Mg at the Σ19 (116)[1-10] symmetric tilt grain boundary in bcc Mo, substituting for Mo 3.1 Å from the boundary plane, one solute atom per 0.61 nm²; r2SCAN (remark: this method missed its lab check); solute binding energy relative to a substitutional site in bulk Mo, negative if bound -0.36 eV